DFT results

Compound & Case & Functional & Remark & Initial-state part of the Mo 3d5/2 shift (relative to Mo bonded to 6 C in gaseous hexacarbonylmolybdenum, after adding the adsorbate-free surface's work function) [eV] \\
\hline
clean Pd(111) surface & Mo atom (in Cl4Mo; bonded to 4 Cl, and to 4 Pd of the surface) of the adsorbed product of the step MoCl5 → MoCl4* + Cl*, areal coverage of 0.95 per square nanometer & r2SCAN ΔSCF on r2SCAN+rVV10 geometries & not checked against measurements; may be in another magnetic state; the product may have lower forms; less sure for a transition metal in a compound & 2.63 \\